{"formula": "orthorhombic Sn2GaSb", "sg": "Pmn21", "xc": "r2SCAN+rVV10", "D_calc [g cm⁻³]": 5.63, "E_coh per atom [eV/atom]": 3.27, "density of states at the Fermi energy [per eV per atom]": 0.01}
{"formula": "monoclinic Bi3Sn2Sc", "sg": "Pm", "case": "no spin", "xc": "r2SCAN+rVV10", "D_calc [g cm⁻³]": 7.64, "E_coh per atom [eV/atom]": 3.35, "density of states at the Fermi energy [per eV per atom]": 0.158}